Calculated properties

- Cs3RbS2 (P-4m2), at 0.5 GPa: LDA (remark: without LO-TO splitting) highest zone-center phonon frequency 206 cm-1
- Al₂RhPt (I4̄m2): LDA calculated band gap 0.0 eV
- Ag₂CsCl₂I (P2₁/m): MACE-MPA-0 (machine-learned potential) volume 36 Å³/atom
- MgScZnNi (F-43m): SOGGA formation energy -0.3 eV/atom